Computed values

Ag2HfWO6 (space group R-3), in the unit cell of Na2HfWO6 by r²SCAN (remark: without LO-TO splitting) => highest Γ-point phonon frequency 928 1/cm
LuPd (space group Cmcm), in the unit cell of YPd by PBEsol (remark: without LO-TO splitting) => highest Γ-point phonon frequency 139 1/cm
ordered Si0.75Ge0.25TeI (space group P1), biaxial ε∥ = -2.25%, (010) plane by rVV10 (remark: without LO-TO splitting) => highest Γ-point phonon frequency 456 1/cm
InGa5ScSb7 (space group R3m) by PET-MAD-S 1.6 (machine-learned potential) (remark: without LO-TO splitting) => highest Γ-point phonon frequency 246 1/cm
Cs3At2IBr3Cl3 (space group Cm) by PET-MAD-S 1.6+D3(BJ) (machine-learned potential) (remark: without LO-TO splitting) => highest Γ-point phonon frequency 232 1/cm
Mg2YSi2 (space group P4/mmm), biaxial ε∥ = -0.8%, (001) plane by PET-OMAD-S (machine-learned potential) (remark: without LO-TO splitting) => highest Γ-point phonon frequency 483 1/cm
ordered ZnSe0.25S0.5Te0.25 (space group I-4), biaxial ε∥ = -2%, (100) plane by r²SCAN (remark: without LO-TO splitting) => highest Γ-point phonon frequency 313 1/cm
ordered In0.4Ga0.2Al0.4As (space group R3m) by PET-MAD-S 1.6 (machine-learned potential) (remark: without LO-TO splitting) => highest Γ-point phonon frequency 374 1/cm
RhSn2 (space group I4/mcm), biaxial ε∥ = +3%, (110) plane by HSE06 (remark: without LO-TO splitting) => highest Γ-point phonon frequency 208 1/cm
HfSi3O8 (space group C2/m) by PBEsol (remark: without LO-TO splitting) => highest Γ-point phonon frequency 877 1/cm
Sr2Ca2Bi2S (space group I4/mmm), uniaxial ε_[001] = -4.5%, ε⊥ = 0 by PET-MAD-S 1.6 (machine-learned potential) (remark: without LO-TO splitting) => highest Γ-point phonon frequency 380 1/cm
V2Al (space group Cmcm), at 3 GPa by PBEsol (remark: without LO-TO splitting) => highest Γ-point phonon frequency 401 1/cm
LaBiAl2O6 (space group Imm2), uniaxial ε_[100] = +3%, ε⊥ = 0 by SevenNet-0 (machine-learned potential) (remark: without LO-TO splitting) => highest Γ-point phonon frequency 698 1/cm
Ir2ZnGa (space group P4/mmm) by MACE-MPA-0 (machine-learned potential) (remark: without LO-TO splitting) => highest Γ-point phonon frequency 227 1/cm
W4Mo (space group Fmmm), +2.4% uniaxial strain along [010] by PBEsol (remark: without LO-TO splitting) => highest Γ-point phonon frequency 238 1/cm
Sn2PtS3Se3 (space group Cm), at 1 GPa by rVV10 (remark: without LO-TO splitting) => highest Γ-point phonon frequency 303 1/cm
GePb2 (space group P3m1) by r²SCAN (remark: without LO-TO splitting) => highest Γ-point phonon frequency 186 1/cm
L12 VPd3 by HSE06 (remark: doubtful; without LO-TO splitting) => highest Γ-point phonon frequency 195 1/cm
V5Mg (space group Cmmm), in the unit cell of V5Al by r²SCAN (remark: without LO-TO splitting) => highest Γ-point phonon frequency 420 1/cm
RhPdZnAl (space group P4mm), at 6 GPa by N12 (remark: without LO-TO splitting) => highest Γ-point phonon frequency 328 1/cm
Al3NP2 (space group P3m1), biaxial ε∥ = -2%, (0001) plane by PBEsol (remark: without LO-TO splitting) => highest Γ-point phonon frequency 667 1/cm
InAlP2 (space group P-4m2), +3% biaxial strain in the (100) plane, other dimensions held by r²SCAN (remark: without LO-TO splitting) => highest Γ-point phonon frequency 408 1/cm
Cd5SeTe4 (space group R3m), -3% biaxial strain in the (0001) plane, other dimensions held by PBEsol (remark: without LO-TO splitting) => highest Γ-point phonon frequency 198 1/cm
ordered In0.25Ga0.75As (space group R3m) by GFN1-xTB (tight binding) (remark: without LO-TO splitting) => highest Γ-point phonon frequency 254 1/cm